Calculated properties

Formula & Case & Theory & Remark & Result \\
\hline
reaction in which HOCl oxidizes the Si-Si bond of the silicon model cluster Si(SiH3)(OH)2-SiH3 in water & 3 extra explicit waters, c(etchant) = 1 mol/L, oxidation in one step & ωB97M-V/SMD//B3LYP-D4 & this method missed its lab check; only the oxidant's O transfer was searched, and its Cl transfer may be much faster & effective activation Gibbs energy at 25 °C (maximum rise above the lowest preceding minimum, reactants included) 74.0 kJ mol⁻¹; log10 of the pseudo-first-order Eyring rate constant per bond in s⁻¹ at 25 °C and 1 mol/L etchant -0.2; log k_2 (Eyring, per bond, k_2 in M⁻¹ s⁻¹, 25 °C, infinite dilution) -0.2 \\
aqueous In-O scission with the HF/H3O⁺ pair as the etchant (InF2(H2O)-OIn(OH)2(H2O) cluster for In2O3) & 3 additional explicit water molecules, 1 M pre-associated etchant, alternative to the lowest pathway found, incoming group binds to the metal first & ωB97M-V/C-PCM//B3LYP-D4 & this method missed its lab check; the metal has fewer neighbors than in many solids, so may react far more easily than its film; the metal may hold too few waters; ωB97M-V's barriers on metals are below measured ones; forms with a further bridge, which can be much lower, were left out & effective activation Gibbs energy at 25 °C (maximum rise above the lowest preceding minimum, reactants included) 59.2 kJ mol⁻¹ \\
the aqueous cleavage of the Ti-N bond of Ti(OH)3-NHTi(OH)3 (a cluster model of the oxidised surface of a nitride of Ti) by Cl⁻ & 3 further explicit waters, etchant at 1 mol/L, a path on which the metal first binds the new group & ωB97M-V/C-PCM//B3LYP-D4 & this method missed its lab check; the metal has fewer neighbors than in many solids, so may react far more easily than its film; the metal may hold too few waters; ωB97M-V's barriers on metals are below measured ones; forms with a further bridge, which can be much lower, were left out & effective activation Gibbs energy at 25 °C (maximum rise above the lowest preceding minimum, reactants included) 30.7 kJ mol⁻¹; log10 of the pseudo-first-order Eyring rate constant per bond in s⁻¹ at 25 °C and 1 mol/L etchant 7.4 \\
the aqueous cleavage of the Al-N bond of Al(OH)2(H2O)-NH2 (a cluster model of AlN) by H3PO4 & 3 further explicit waters, etchant at 1 mol/L, an alternative to the lowest path found, a path on which the metal first binds the new group & r2SCAN-D4/SMD//B3LYP-D4 & this method missed its lab check; the metal has fewer neighbors than in many solids, so may react far more easily than its film; the metal may hold too few waters; ωB97M-V's barriers on metals are below measured ones & effective activation Gibbs energy at 25 °C (maximum rise above the lowest preceding minimum, reactants included) 41.3 kJ mol⁻¹ \\
the aqueous cleavage of the In-As bond of In(OH)2(H2O)-AsH2 (a cluster model of InAs) by water & 6 further explicit waters, in pure water, hydrolysis & ωB97M-V/C-PCM//B3LYP-D4 & this method missed its lab check; the metal has fewer neighbors than in many solids, so may react far more easily than its film; the metal may hold too few waters; ωB97M-V's barriers on metals are below measured ones & effective activation Gibbs energy at 25 °C (maximum rise above the lowest preceding minimum, reactants included) 131.5 kJ mol⁻¹; log10 of the pseudo-first-order Eyring rate constant per bond in s⁻¹ at 25 °C in pure water -10.2 \\
oxidation in aqueous solution of the Si-Si bond in Si(OH)F-Si on an edge of a ten-silicon-atom cage capped with H, mimicking a (100) face, by H2O2 together with HF & 3 extra explicit H2O, preassociated etchant at 1 mol/L, multistep oxidation & PBE0-D3(BJ)/SMD//B3LYP-D4 & this method missed its lab check & effective activation Gibbs energy at 25 °C (maximum rise above the lowest preceding minimum, reactants included) 54.7 kJ mol⁻¹; per-bond log10 TST rate (rate in s⁻¹) for 1 M preassociated etchant at T = 25 °C 3.2 \\
breaking of the Zr-O bond in a cluster model of ZrO2, Zr(OH)3-OZr(OH)3, on reaction with HF in the aqueous phase & 1 further explicit water, 1 mol/L etchant, metal-first pathway (the new group binds the metal first) & PBE0-D3(BJ)/SMD//B3LYP-D4 & this method missed its lab check; rough, as its top isn't a saddle; the metal has fewer neighbors than in many solids, so may react far more easily than its film; the metal may hold too few waters; ωB97M-V's barriers on metals are below measured ones; forms with a further bridge, which can be much lower, were left out & effective activation Gibbs energy at 25 °C (maximum rise above the lowest preceding minimum, reactants included) 49.4 kJ mol⁻¹; log10 of the pseudo-first-order Eyring rate constant per bond in s⁻¹ at 25 °C and 1 mol/L etchant 4.1 \\
HCl-mediated oxidation of the Si-H linkage of cluster SiH2(GeH3)-H (SiGe model) by H2O2 in H2O & 3 extra explicit H2O, preassociated etchant at 1 mol/L, concerted oxidation & LC-ωPBE-D3(BJ)/SMD//B3LYP-D4 & this method missed its lab check & effective activation Gibbs energy at 25 °C (maximum rise above the lowest preceding minimum, reactants included) 164.4 kJ mol⁻¹; per-bond log10 TST rate (rate in s⁻¹) for 1 M preassociated etchant at T = 25 °C -16.0 \\
wet-etch step in which HF cleaves the Si-O bond of Si(CF3)(OH)2-OSiH3, a cluster representing a low-κ film or a silane monolayer, in aqueous solution & plus 3 explicit H2O, etchant conc. 1 M, proceeding associatively & r2SCAN-D4/SMD//B3LYP-D4 & this method missed its lab check & effective activation Gibbs energy at 25 °C (maximum rise above the lowest preceding minimum, reactants included) 24.5 kJ mol⁻¹; log10 of the pseudo-first-order Eyring rate constant per bond in s⁻¹ at 25 °C and 1 mol/L etchant 8.5 \\
silicon nitride wet-etch step in which aqueous F⁻ with NH4⁺ breaks the Si-N bond of the model cluster Si(NHSiH3)2(NH2)-NH2 & explicit solvation by 3 extra waters, 1 molar etchant in preassociated form, associative channel & ωB97M-V/SMD//B3LYP-D4 & this method missed its lab check; ωB97M-V's Si-N barriers are far below those from measured etch rates & effective activation Gibbs energy at 25 °C (maximum rise above the lowest preceding minimum, reactants included) 42.2 kJ mol⁻¹; per-bond log10 TST rate (rate in s⁻¹) for 1 M preassociated etchant at T = 25 °C 5.4 \\
the aqueous cleavage of the Ti-O bond of TiF3-OTi(OH)3 (a cluster model of TiO2) by H3PO4 & 3 further explicit waters, etchant at 1 mol/L, a path on which the metal first binds the new group & LC-ωPBE-D3(BJ)/SMD//B3LYP-D4 & this method missed its lab check; the metal has fewer neighbors than in many solids, so may react far more easily than its film; the metal may hold too few waters; ωB97M-V's barriers on metals are below measured ones; forms with a further bridge, which can be much lower, were left out & effective activation Gibbs energy at 25 °C (maximum rise above the lowest preceding minimum, reactants included) 49.0 kJ mol⁻¹; log10 of the pseudo-first-order Eyring rate constant per bond in s⁻¹ at 25 °C and 1 mol/L etchant 4.2 \\
Si-Si bond of the silicon cluster model SiH3-SiH3 undergoing oxidation by HO2⁻ in aqueous solution & 4 extra explicit H2O, [etchant] = 1 M, multistep oxidation, not the lowest path found & LC-ωPBE-D3(BJ)/SMD//B3LYP-D4 & this method missed its lab check & effective activation Gibbs energy at 25 °C (maximum rise above the lowest preceding minimum, reactants included) 88.4 kJ mol⁻¹ \\
Ge–Ge bond scission in the Ge model cluster GeH2(GeH3)–GeH3 by F⁻(aq) & 2 additional explicit water molecules, 1 M etchant, direct pathway without adduct formation & r2SCAN-D4/SMD//B3LYP-D4 & this method missed its lab check; ωB97M-V's barriers for Ge and SiGe are far above those from measured etch rates & effective activation Gibbs energy at 25 °C (maximum rise above the lowest preceding minimum, reactants included) 130.5 kJ mol⁻¹; log10 of the pseudo-first-order Eyring rate constant per bond in s⁻¹ at 25 °C and 1 mol/L etchant -10.1 \\
aqueous cleavage of the Si-Si bond of SiF3-SiH2PH2 (a cluster model of phosphorus-doped silicon) by water & associative route in pure H₂O, 3 explicit waters in addition to the reactants & DLPNO-CCSD(T)/CBS//B3LYP-D4 plus ωB97M-V/SMD solvation & this method missed its lab check & effective activation Gibbs energy at 25 °C (maximum rise above the lowest preceding minimum, reactants included) 100.6 kJ mol⁻¹; log10 of the pseudo-first-order Eyring rate constant per bond in s⁻¹ at 25 °C in pure water -4.8 \\
Si–O bond cleavage in Si(OH)3-OGa(OH)2(H2O) (gallium silicate cluster model) by HF2⁻ in aqueous solution & 3 additional explicit waters, etchant concentration 1 mol/L, associative mechanism, alternative to the lowest-energy path located & r2SCAN-D4/SMD//B3LYP-D4 & this method missed its lab check; the metal has fewer neighbors than in many solids, so may react far more easily than its film; the metal may hold too few waters; forms with a further bridge, which can be much lower, were left out & effective activation Gibbs energy at 25 °C (maximum rise above the lowest preceding minimum, reactants included) 54.6 kJ mol⁻¹ \\
breaking of the In-P bond in a cluster model of InP, In(OH)2(H2O)-PH2, on reaction with HF in the aqueous phase & 4 additional explicit waters, etchant concentration 1 mol L⁻¹, via initial coordination of the entering ligand to the metal, not the lowest route located & r2SCAN-D4/SMD//B3LYP-D4 & this method missed its lab check; the metal has fewer neighbors than in many solids, so may react far more easily than its film; the metal may hold too few waters; ωB97M-V's barriers on metals are below measured ones & effective activation Gibbs energy at 25 °C (maximum rise above the lowest preceding minimum, reactants included) 78.4 kJ mol⁻¹ \\
oxidation of the Ga–As bond in the GaAs cluster model Ga(OH)2(H2O)-AsH2 by H2O2 in aqueous solution & 1 further explicit water, etchant at 1 mol/L, a second alternative to the lowest path found, multistep oxidation & PBE0-D3(BJ)/SMD//B3LYP-D4 & this method missed its lab check; the metal has fewer neighbors than in many solids, so may react far more easily than its film; the metal may hold too few waters; ωB97M-V's barriers on metals are below measured ones & effective activation Gibbs energy at 25 °C (maximum rise above the lowest preceding minimum, reactants included) 90.6 kJ mol⁻¹ \\
the aqueous oxidation of the Cd-Te bond of Cd(OH)(H2O)2-TeH (a cluster model of CdTe) by Br2 & 3 further explicit waters, etchant at 1 mol/L, an alternative to the lowest path found, multistep oxidation & PBE0-D3(BJ)/SMD//B3LYP-D4 & this method missed its lab check; rough, as a constrained structure stands in for a saddle; the vibrations don't confirm a saddle; the metal has fewer neighbors than in many solids, so may react far more easily than its film; the metal may hold too few waters; ωB97M-V's barriers on metals are below measured ones & effective activation Gibbs energy at 25 °C (maximum rise above the lowest preceding minimum, reactants included) 15.7 kJ mol⁻¹ \\
the aqueous cleavage of the Si-O bond of SiF-O at a bridgehead of the cage Si(OSiH2O)3SiH (a cluster model of SiO2) by F⁻ & 3 further explicit waters, etchant at 1 mol/L, an alternative to the lowest path found, associative path & PBE0-D3(BJ)/SMD//B3LYP-D4 & this method missed its lab check & effective activation Gibbs energy at 25 °C (maximum rise above the lowest preceding minimum, reactants included) 61.5 kJ mol⁻¹ \\
aqueous cleavage of the Si-Sb bond of SiH2(OH)-SbH2 (a cluster model of antimony-doped silicon) by OH⁻ with N(CH3)4⁺ & associative route in 1 M pre-associated etchant with 3 extra explicit solvent waters, an alternative to the lowest-lying route located & PBE0-D3(BJ)/SMD//B3LYP-D4 & this method missed its lab check & effective activation Gibbs energy at 25 °C (maximum rise above the lowest preceding minimum, reactants included) 61.3 kJ mol⁻¹ \\
B–O bond scission via acidic hydrolysis with H3O⁺(aq) in the B(OH)2–OSi(OH)3 cluster model of borosilicate glass & plus 2 explicit H2O, etchant conc. 1 M, proceeding associatively & ωB97M-V/SMD//B3LYP-D4 & this method missed its lab check; probably too high, as the hydronium must stay beside the bond & effective activation Gibbs energy at 25 °C (maximum rise above the lowest preceding minimum, reactants included) 65.6 kJ mol⁻¹; log10 of the pseudo-first-order Eyring rate constant per bond in s⁻¹ at 25 °C and 1 mol/L etchant 1.3; log k_2 (Eyring, per bond, k_2 in M⁻¹ s⁻¹, 25 °C, infinite dilution) 1.3 \\
the aqueous cleavage of the Si-O bond of SiF3-OHf(OH)3 (a cluster model of a silicate of Hf) by acid hydrolysis with H3O⁺ & 3 further explicit waters, etchant at 1 mol/L, associative path & LC-ωPBE-D3(BJ)/SMD//B3LYP-D4 & this method missed its lab check; the metal has fewer neighbors than in many solids, so may react far more easily than its film; the metal may hold too few waters; forms with a further bridge, which can be much lower, were left out & effective activation Gibbs energy at 25 °C (maximum rise above the lowest preceding minimum, reactants included) 41.0 kJ mol⁻¹; log10 of the pseudo-first-order Eyring rate constant per bond in s⁻¹ at 25 °C and 1 mol/L etchant 5.6 \\
the aqueous cleavage of the In-P bond of In(OH)2(H2O)-PH2 (a cluster model of InP) by acid hydrolysis with H3O⁺ & 3 further explicit waters, etchant at 1 mol/L, hydrolysis & LC-ωPBE-D3(BJ)/SMD//B3LYP-D4 & this method missed its lab check; the metal has fewer neighbors than in many solids, so may react far more easily than its film; the metal may hold too few waters; ωB97M-V's barriers on metals are below measured ones & effective activation Gibbs energy at 25 °C (maximum rise above the lowest preceding minimum, reactants included) 69.1 kJ mol⁻¹; log10 of the pseudo-first-order Eyring rate constant per bond in s⁻¹ at 25 °C and 1 mol/L etchant 0.7 \\
reaction of Si(OH)2F-NHSiH3 (Si3N4 cluster model) with two HF in water to break the Si–N bond & associative route in 1 M pre-associated etchant with 3 extra explicit solvent waters, an alternative to the lowest-lying route located & LC-ωPBE-D3(BJ)/SMD//B3LYP-D4 & this method missed its lab check; ωB97M-V's Si-N barriers are far below those from measured etch rates & effective activation Gibbs energy at 25 °C (maximum rise above the lowest preceding minimum, reactants included) 48.0 kJ mol⁻¹ \\